Simulation summary

With PBEsol on HSE06 geometries, we obtain for substitutional lanthanum on the hafnium site next to substitutional lanthanum on the hafnium site in ferroelectric orthorhombic HfO2 (charge -1, spin 1/2, about C1 symmetry, nucleus: Hf with 7 O at 1.99 to 2.23 Å, 2.2 Å from the atom with the most spin) (remark: this charge is never the stable one; the defect's images may have set the spin's place; the electron may be partly the host's own) a Voronoi atomic spin population ρ of -0.010 electrons.

With r2SCAN on HSE06 geometries, we obtain for magnesium on a lattice site next to silicon on a lattice site in C (Fd-3m) (charge -1, spin 1/2, about Cs symmetry, nucleus: C with 3 C at 1.45 to 1.53 Å and 1 Mg at 1.83 Å, 2.3 Å from the atom with the most spin) a Voronoi atomic spin population ρ of 0.278 electrons.

Calculations on Al on Zr's site next to interstitial F in monoclinic ZrO2 (P21/c) (charge -1, spin 1/2, about C1 symmetry, nucleus: F with 3 Zr at 2.15 to 2.64 Å and 3 O at 2.40 to 2.44 Å, part of the defect, 2.4 Å from the atom with the most spin) with PBEsol on HSE06 geometries (remark: this charge is never the stable one) yield a Voronoi atomic spin population ρ of 0.001 electrons.

Calculations on substitutional hafnium on the lanthanum site next to a lanthanum vacancy defect in hexagonal La2O3 (charge -3, spin 1/2, about C1 symmetry, nucleus: La with 7 O at 2.32 to 2.90 Å, 3.75 Å from the atom with the most spin) with HSE06 (remark: not fully relaxed; probably depends on the cell's size) yield a Voronoi atomic spin population ρ of 0.104 electrons, a PAW-sphere s spin population of the atom of 0.001 electrons, a local p-channel spin population (PAW-sphere projection) of 0.004 electrons, a d-orbital spin population in the atom's PAW sphere of 0.045 electrons and a f-projected spin magnetization within the atom's PAW sphere of 0.009 electrons.

With HSE06, we obtain for substitutional zinc on the gallium site next to an arsenic vacancy defect in zinc-blende GaAs (charge -1, spin 1/2, about Cs symmetry, nucleus: Ga with 4 As at 2.45 to 2.46 Å, 4.15 Å from the atom with the most spin) (remark: this charge is never the stable one) a Voronoi atomic spin population ρ of 0.024 electrons, a PAW-sphere s spin population of the atom of 0.008 electrons, a local p-channel spin population (PAW-sphere projection) of 0.011 electrons and a d-orbital spin population in the atom's PAW sphere of 0.003 electrons.

With r2SCAN on HSE06 geometries, we obtain for gold on a lattice site next to indium on a lattice site in c-Si (charge 0, spin 1, about C3v symmetry, nucleus: Si with 4 Si at 2.35 to 2.36 Å, 5.93 Å from the atom with the most spin, mean of 6 alike) (remark: the ground state is unsure) a Voronoi atomic spin population ρ of 0.030 electrons.

Calculations on substitutional tungsten on the hafnium site next to an oxygen vacancy defect in ordered Hf0.5Zr0.5O2 (Pc) (polar orthorhombic phase, Hf and Zr in alternate (001) planes, charge -1, spin 1/2, on the O site with 1 Hf and 2 Zr at a mean 2.11 Å, about C1 symmetry, nucleus: Zr with 6 O at 2.02 to 2.27 Å, 3.1 Å from the atom with the most spin) with DD-PBE0 on HSE06 geometries (remark: this charge is never the stable one; the ground state is unsure) yield a Voronoi atomic spin population ρ of 0.001 electrons.

With PBEsol on HSE06 geometries, we obtain for substitutional nitrogen on the oxygen site next to substitutional zinc on the tin site in tetragonal rutile SnO2 (charge -2, spin 1/2, about C2v symmetry, nucleus: Zn with 1 N at 2.06 Å and 5 O at 2.06 to 2.14 Å, part of the defect, 2.06 Å from the atom with the most spin) a Voronoi atomic spin population ρ of 0.005 electrons.

With DD-PBE0 on HSE06 geometries, we obtain for substitutional sulfur on the carbon site next to substitutional vanadium on the silicon site in 4H-SiC (4H polytype, charge 0, spin 3/2, on the quasi-cubic site of C and the quasi-cubic site of Si, about Cs symmetry, nucleus: Si with 4 C at 1.82 to 1.91 Å, 3.14 Å from the atom with the most spin, mean of 2 alike) a Voronoi atomic spin population ρ of 0.024 electrons.

With HSE06, we obtain for substitutional iridium on the gallium site in alpha-GaN (charge 0, spin 1, about Cs symmetry, nucleus: Ir with 4 N at 2.02 to 2.13 Å, part of the defect and with the most spin) a Voronoi atomic spin population ρ of 1.246 electrons, a PAW-sphere s spin population of the atom of 0.062 electrons, a local p-channel spin population (PAW-sphere projection) of 0.032 electrons, a d-orbital spin population in the atom's PAW sphere of 1.050 electrons and a f-projected spin magnetization within the atom's PAW sphere of 0.001 electrons.

Calculations on substitutional platinum on the aluminum site in corundum (Al2O3) (charge -2, spin 1/2, about C1 symmetry, nucleus: Pt with 3 O at 2.01 to 2.12 Å, part of the defect and with the most spin) with HSE06 (remark: this charge is never the stable one) yield a Voronoi atomic spin population ρ of 0.725 electrons, a PAW-sphere s spin population of the atom of 0.015 electrons, a local p-channel spin population (PAW-sphere projection) of 0.010 electrons and a d-orbital spin population in the atom's PAW sphere of 0.658 electrons.

With r2SCAN on HSE06 geometries, we obtain for substitutional hafnium on the aluminum site next to substitutional yttrium on the aluminum site in wurtzite AlN (P63mc) (charge -1, spin 1, about Cs symmetry, nucleus: Y with 5 N at 2.18 to 2.97 Å, part of the defect, 2.92 Å from the atom with the most spin) a Voronoi atomic spin population ρ of 0.354 electrons.